Ga₂Hf₅N₃ (R3̄m), compare: mixture by LDA → volume V calculated within the local density approximation (LDA) 14.00 A^3/atom, E_form calculated within the LDA -1.486 eV per atom
BaCuIn₃ (I4mm), (112) surface by r2SCAN+rVV10 → surface energy σ 0.82 J m-2